First-principles data

the RPA on parting layers (on PBEsol's orbitals, with r2SCAN+rVV10's spacing and relaxation) predicts that WReON3H2 [Pm] has an exfoliation energy per unit area at the RPA level of 93.5 meV/Å^2.